Task: estimate the r²SCAN+rVV10 result for (111)-oriented bixbyite In2O3 fluorinated to 3.4 bridging F per nm² and then covered with 0.6 adsorbed HF per nm² (1.78 nm² cell) (remark: from a provisional projection).
Answer: mean ICOHP of the intact back bonds to O before the modification (surface In bonded to 1 F of the added atoms) -3.72 eV and mean ICOHP of the intact back bonds to O after the modification (surface In bonded to 1 F of the added atoms) -3.36 eV